Calculated properties

1. RbFeO6I (space group P312): MACE-MPA-0 (machine-learned potential) K_0 37 GPa
2. HfSnSeTe3 (space group Pm): rVV10 K_0 26 GPa
3. B2 PtAl (space group Pm-3m): PET-OMat-S (machine-learned potential) K_0 182 GPa
4. Ni2Cu2Sn3 (space group Amm2): PET-OMat-S (machine-learned potential) K_0 84 GPa